At the HSE level, WCu$_5$ [#155] shows a bulk modulus of 152 GPa. At the BEEF-vdW level, BaPd$_2$Sn$_2$ [#2] shows a density of states within about 0.4 eV of the Fermi level of 0.544 states/eV per atom. According to r²SCAN, LiSi$_2$P$_3$ [#44] has a lowest optical phonon at the zone centre (negative if imaginary) of 99.73 cm⁻¹. According to GGA-PBEsol, ordered Mg$_{0.5}$Zn$_{0.5}$Se [#160] has an elastic constant C13 of 35.95 GPa, an elastic constant C33 of 97.29 GPa, an elastic constant C44 of 16.04 GPa, a Poisson's ratio (Hill average) of 0.338, a longitudinal speed of sound in a polycrystal of 4.397 km/s and a transverse speed of sound in a polycrystal of 2.174 km/s.